isolated system of one neutral aluminum atom and one neutral xenon atom, most stable electronic state found, E = 0 for the dissociated atoms
functional: scalar-relativistic MP2
remark: not checked against measurements
interaction energy at a separation of 1.2 Å: 67.81 eV
interaction energy at a separation of 1.3 Å: 49.06 eV
interaction energy at a separation of 1.4 Å: 35.39 eV
interaction energy at a separation of 1.5 Å: 25.40 eV
interaction energy at a separation of 1.6 Å: 18.17 eV
interaction energy at a separation of 1.8 Å: 9.303 eV

Cl on O's site in a stack of amorphous HfO2 between TaN(001) electrodes with 4.8 more O per nm², 2.0 Å from the electrode's outer plane at interface 1, at a site bonded to 2 Hf + 1 Ta, 8.0×10¹³ per cm²
functional: DFT (PBEsol)
remark: one site in one model; includes a wider rearrangement of the stack; only its sign was checked against measurements
ΔSBH for electrons (positive = increase in effective work function): -0.17 eV

periodic (110) heterostructure of rutile-structured TiO$_{2}$ and SnO$_{2}$, 2/2 cation-plane stacking, stress-free, P-1 symmetry, parent rutile axes (a ≤ b)
functional: DFT-LDA
remark: the same calculation in r2SCAN+rVV10 missed its lab check; undoped rutile TiO2 comes out much too soft
wavenumber of the soft transverse optical phonon polarised along a: 223 cm-1
soft-mode frequency along the b axis: 219 cm-1
soft-mode frequency (E ∥ c): 60 cm-1
ratio of the soft-mode dielectric strength to the ionic permittivity along a: 0.20
soft-mode share of the b-axis lattice permittivity: 0.17
relative contribution of the soft mode to the lattice dielectric constant along c: 0.24

polar orthorhombic (Pca21) HfO2 with Al on 12.5% of the cation sites and Nb on 12.5% of the cation sites, stress-free, one quasi-random Hf24Al4Nb4O64 cell, uniform polarization reversal with the polar and spacer layers swapping roles
functional: DFT-LDA
remark: the same calculation in r2SCAN+rVV10 missed its lab check; real films switch at far lower fields
homogeneous-switching coercive field from the path's steepest slope, forward: 9.1 MV/cm
backward intrinsic coercive field (maximum-slope estimate from the switching path): 9.4 MV/cm

Pca2_1 HfO$_{2}$ (001) slab in vacuum (12 cation layers), c-axis polarization, 26 Å² cell, 2 H$_{2}$O added to each surface, 1 H⁺ relocated from the positively poled to the negatively poled surface
functional: r²SCAN+rVV10
remark: not checked against measurements
mean bond length of oxygen with 2 cation neighbours on the positively polarised face: 2.01 Å
mean Bader charge q$_{B}$ of μ_2-O at the surface on the positive side of the polarization: -1.30 e
mean length of the bonds from OH to its 2 coordinating metal ions at the positive polar termination: 2.16 Å
average Bader charge of OH coordinated to 2 cations on the positively polarized surface: -0.68 e

Pca2₁ Hf$_{0.5}$Zr$_{0.5}$O$_{2}$ with 6.25% Sc on cation sites, compensated by vacancies on 1.56% of O sites, (001) film, -3% biaxial strain, Hf$_{15}$Zr$_{15}$Sc$_{2}$O$_{63}$ SQS cell, homogeneous polarization switching with polar and spacer layers interchanged
functional: HSE06 on r²SCAN+rVV10 geometries
remark: not checked against measurements
switching barrier E$_{b}$: 54.0 meV per formula unit

hexagonal ReB$_{2}$, (0001) single crystal, transport along [11-20], fully diffuse surface scattering (p = 0)
functional: r²SCAN + a Boltzmann size-effect model
remark: not checked against measurements; its bulk resistivity comes from a calculation that missed its lab check
resistivity at 295 K for a film thickness of 5 nm: 22.1 micro-ohm cm
resistivity at 295 K for a film thickness of 10 nm: 18.1 micro-ohm cm
resistivity at 295 K for a film thickness of 20 nm: 15.6 micro-ohm cm

gaseous MoCl2I, name: dichloroiodomolybdenum
functional: PBE0-D3(BJ)//ωB97X-D3(BJ)
remark: not checked against measurements
vertical ionization potential: 8.79 eV
adiabatic ionisation potential (AIP): 8.67 eV
electron affinity E(optimized neutral) − E(optimized anion): 2.58 eV

CN adsorbate layer on Si-terminated PtSi(011), indexed with b < a < c, supercell area of 1.58 nm²
functional: RPBE//rev-vdW-DF2
remark: not checked against measurements; the surface itself rearranges; at best metastable in rev-vdW-DF2; a forced packing, past saturation
average formation energy ΔE$_{form}$ per adsorbed species at 10.8 adsorbates/nm², with gaseous CH$_{4}$, NH$_{3}$ and H$_{2}$ as references: 3.60 eV

the gas-phase reaction Zr(MeCp)(OEt)3 → Zr(MeCp)(OEt)2 + OEt
functional: a collision-limit estimate on PBE0-D3(BJ)
remark: not checked against measurements
upper bound on log10(k∞/s⁻¹) at 200 °C: -26.4
upper bound on log10(k∞/s⁻¹) at 300 °C: -18.2
upper bound on log10(k∞/s⁻¹) at 400 °C: -12.4

gaseous TiMeCl2, name: dichloro(methyl)titanium
functional: ωB97M-V//ωB97X-D3(BJ)
Ti 3d weight in the excess-electron MO of the relaxed anion: 89 %
Cl 3p weight in the excess-electron MO of the relaxed anion: 4 %
added-electron orbital character not attributable to occupied free-atom shells (geometry-optimized anion): 5 %
r$_{rms}$ of the extra electron's orbital in the relaxed anion: 1.1 Å

hydroxylated bixbyite In2O3(111), with 3.4 bridging OH per nm², reaction OH* + MeSO3H → O3SMe* + H2O (surface group's replacement), 1.78 nm² cell
functional: rev-vdW-DF2//r²SCAN+rVV10
remark: not checked against measurements; a barrierless path may exist; a higher saddle may lie on the way; a lower path may exist; the product isn't quite the equation's; the saddle covers only a later part of the step
ΔE‡ (from the start of the path): 0.11 eV
energy of the transition state above the separated reactants: -1.83 eV
reverse barrier height with respect to the products in their adsorbed state: 0.25 eV
energetic span δE, max(E$_{j}$ − E$_{i}$) with state j after state i, desorption included: 0.90 eV

the gas-phase reaction MoOBr4 → MoBr4 + O
functional: r²SCAN-D4//PBE0-D3(BJ)
remark: not checked against measurements
BDE at 298 K: 475.8 kJ/mol

layered h-AlN (constrained flat) with 16.7% B on the cation sublattice and the dopants successively filling adjacent c-planes, no applied stress or strain, modeled with an Al$_{40}$B$_{8}$N$_{48}$ cell
functional: DFT (PBEsol)
remark: not checked against measurements
relative energy (wurtzite phase = 0): 331.6 meV per formula unit

Si substituting for Rh at the Σ3 (111)[1-10] symmetric tilt grain boundary in RhAl with the CsCl structure, one segregated atom for every 0.61 nm² of boundary
functional: r2SCAN meta-GGA
remark: not checked against measurements; the fracture surfaces are metastable
free-surface minus interface segregation energy per solute atom (Rice-Wang, negative = embrittling), with the most stable site on either fracture surface: -1.31 eV
change in work of separation per unit area (solute at its most stable site on either fracture surface): -0.34 J m-2
FS segregation energy of the solute from a substitutional site in bulk RhAl, minimum-energy site on either fracture surface (negative = bound): -3.58 eV

a-InGaZnO (In:Ga:Zn = 2:3:1), In atom (bonded to 5 O; 3.90 Å from the defect) at an O vacancy holding one H (charge -1; as H on metal; the missing O was bonded to 1 In and 2 Ga; nearest metals Ga at 1.8 Å, Ga at 1.8 Å, In at 2.1 Å, Ga at 3.6 Å and Ga at 3.6 Å)
functional: r2SCAN meta-GGA
remark: such values missed their lab check, which had only other elements; a learned potential made the glass; it may ionize in a larger cell; metals trap two of the electrons, and in HSE06 such forms are almost never as stable as charge +1
¹¹⁵In quadrupole coupling C_Q (eQV_zz/h): -144 MHz
quadrupolar asymmetry: 0.71

gaseous PtOBr2, name: dibromooxoplatinum
functional: B2GP-PLYP-D3(BJ)//ωB97X-D3(BJ)
remark: the singlet is spin-contaminated, so the true gap may differ much; a ground state's spin is unsure
E$_{el}$(S = 0) − E$_{el}$(S = 1): -0.18 eV

fluorinated wurtzite ZnO(10-10) with 11.9 F/nm², reaction Zn(dmae)* + F* + Hdmae(g) → Zn(dmae)2* + HF(g) (dmae = 2-dimethylaminoethoxide) at a top Zn atom (originally bonded to 4 F and 1 O), 1.34 nm² supercell
functional: RPBE//r²SCAN+rVV10
remark: not checked against measurements; the surface is metastable, as it has a lower form
energy of reaction for ligand uptake: 1.05 eV

bare Ru(0001), reaction [C4H10O3P]* + MoCl5 → Cl* + [C4H10O3P]MoCl4* at a full inhibitor layer of butylphosphonic acid (bound by BuPO3H2 → PC4H10O3* + ½ H2; 5.7 per nm²), less one molecule per cell,, 1.57 nm² cell
functional: rev-vdW-DF2//r²SCAN+rVV10
remark: not checked against measurements; includes a rearrangement of the surface; other bonds change too; the reference layer relaxed to a lower form
reaction energy with the products still adsorbed, referenced to the separated reactants: -2.85 eV

InGaZnO$_{4}$ (amorphous), O atom (neighbours Ga at 1.86 Å (which has 4 O), Zn at 1.91 Å (4 O), Zn at 2.10 Å (5 O), Ga at 2.29 Å (5 O); 2.37 Å from the defect) at an O vacancy (charge +2; the missing O was bonded to 2 In, 1 Ga and 1 Zn; nearest metals Ga at 2.2 Å, Zn at 2.4 Å, In at 2.4 Å, In at 3.0 Å and Zn at 3.4 Å)
functional: LAK ΔSCF on r²SCAN geometries
remark: not checked against measurements; a learned potential made the glass; without the cell's charged background, about 0.2 eV higher per unit of positive charge
O 1s XPS binding energy shift vs. the mean over O atoms in the defect-free film: 0.26 eV

low quartz (SiO$_{2}$), fluorine in an interstitial position next to a substitutional magnesium impurity at the silicon site (F$_{\mathrm{i}}$–Mg$_{\mathrm{Si}}$), charge -2, spin 1/2, about C1 symmetry, nucleus: Mg with 4 O at 1.89 to 2.19 Å and 1 F at 2.09 Å, part of the defect, 2.19 Å from the atom with the most spin
functional: PBEsol on HSE06 geometries
remark: the isotropic part lacks core polarization
²⁵Mg isotropic hyperfine coupling constant: 1.43 MHz
anisotropic ²⁵Mg hyperfine coupling constant b (A∥ = a + 2b): -0.48 MHz

WOI$_{4}$(ads) → WOI$_{3}$(ads) + I(ads) on the W(110) surface
functional: rev-vdW-DF2
remark: a reactant or product has no intact minimum
W-I bond length in the transition state (breaking bond): 3.22 Å
TS imaginary mode frequency with a frozen slab (absolute value): 40 cm-1
q$_{ads}$(TS), net Bader charge: -1.46 e

Ge-I, oxygen in an interstitial position next to a single vacancy (O$_{\mathrm{i}}$–V$_{\mathrm{Ge}}$), ground-state configuration in each charge state
functional: r2SCAN meta-GGA
lowest principal value of the defect elastic dipole, q = -1, Fermi energy at the valence-band maximum (expansion positive): -12.2 eV
intermediate principal value of the force dipole tensor (elastic dipole, positive for dilation of the crystal) in the -1 charge state, E$_{F}$ at the valence band top: -5.0 eV
largest elastic dipole eigenvalue at charge -1, Fermi energy at the valence-band maximum (positive if the lattice expands): 2.9 eV

an adatom of H on free-standing monolayer 1T-ZrS2
functional: r²SCAN+rVV10 + spin-orbit coupling
remark: depends on the cell's size; the same atoms are lower as another defect; such values missed their lab check
(0/1−) CTL above the VBM: 1.91 eV
(0/1−) CTL below the CBM: -0.41 eV
(0/-1) transition level referenced to vacuum: -4.85 eV